Computed values

When magnesium tungsten nitride (Mg₃WN₄) (Pmn2₁) (temperature: 300, mass of: W, mass: 28.1) is calculated with Boltzmann equation in the hybrid HSE06, with W's mass set to 28.1, the proportion of lattice thermal conductivity due to interband phonon tunnelling at 300 K (Boltzmann transport, HSE06, modified mass for one element) is 0.76 %, the HSE06-BTE ratio of four-phonon to total scattering for heat-conducting modes at T = 300 K, with the mass of one atomic species altered is 2.9 %, the MFP above which phonons carry half of the heat at 300 K (HSE06 Boltzmann transport, mass of one element altered) is 130.3 nm, the a-axis lattice thermal conductivity at 300 K (BTE, HSE06, atomic mass of one element modified) is 43.33 W/m·K, the HSE06 phonon thermal conductivity in the b direction at 300 K from Boltzmann transport theory with one element's mass artificially altered is 38.37 W/m·K and the lattice thermal conductivity along the c axis at 300 K (BTE, HSE06) with the atomic mass of one element altered is 45.55 W/m·K.